## hexagonal La2O3 in P-3m1, Sc on La's site, charge +1, spin 1/2, about Cs symmetry, nucleus: La with 7 O at 2.34 to 2.80 Å, 2.8 Å from the atom with the most spin, mean of 2 alike
DD-PBE0 on HSE06 geometries results
remark: the isotropic part lacks core polarization
isotropic ¹³⁹La hyperfine coupling a: -12.0 MHz
axial ¹³⁹La hyperfine coupling b (A∥ = a + 2b): -0.85 MHz